Calculated properties

Compound	System	Functional	Remark	200 K lattice thermal conductivity [W/mK]	400 K lattice thermal conductivity [W/mK]	600 K lattice thermal conductivity [W/mK]
sphalerite ZnTe	gallium-on-zinc substitution, charge +1, defect conc. 1E20 cm-3, w/o free-carrier scattering	r²SCAN + T-matrix and Boltzmann transport	this method missed its lab check on dopants that give free carriers; the defect's scattering is probably a little low	26.9	12.2	7.43